Simulation summary

crystal	space group	theory	result
Pt₃Zn₃Ga	R-3m	r²SCAN	ρλ figure of merit along the worst transport axis 16.6 ×10⁻¹⁶ Ω m²
Sr₂AuSn	P4/mmm	r²SCAN	ρλ figure of merit along the worst transport axis 32.1 ×10⁻¹⁶ Ω m²
Sc₂TiSnN	P4/mmm	r²SCAN	ρλ figure of merit along the worst transport axis 36.5 ×10⁻¹⁶ Ω m²
Ti₃Co₂Al	P4/mmm	r²SCAN	ρλ figure of merit along the worst transport axis 23.1 ×10⁻¹⁶ Ω m²; transport spin polarisation 37 %
Mo₄Zn₅	I4/mmm	r²SCAN	ρλ figure of merit along the worst transport axis 30.7 ×10⁻¹⁶ Ω m²
KCu₂SnF₈	P-1	r2SCAN+U	ρλ figure of merit along the worst transport axis 688 ×10⁻¹⁶ Ω m²; transport spin polarisation -100 %
Ni₆Pt₂Sb	P-1	r²SCAN	ρλ figure of merit along the worst transport axis 12.5 ×10⁻¹⁶ Ω m²; transport spin polarisation 36 %
Sc₂CrMn₃	C2	r²SCAN	ρλ figure of merit along the worst transport axis 48.1 ×10⁻¹⁶ Ω m²
Mg₅Pt₄Zn₄	I4/m	r²SCAN	ρλ figure of merit along the worst transport axis 19.6 ×10⁻¹⁶ Ω m²
ordered CoAs₀.₂₅P₀.₇₅	Pm	r²SCAN	ρλ figure of merit along the worst transport axis 22.2 ×10⁻¹⁶ Ω m²; transport spin polarisation 19 %
YRuGa2	Pnma	r²SCAN	ρλ figure of merit along the worst transport axis 93.0 ×10⁻¹⁶ Ω m²
Hf2Pd2In	P4/mbm	r²SCAN	ρλ figure of merit along the worst transport axis 33.2 ×10⁻¹⁶ Ω m²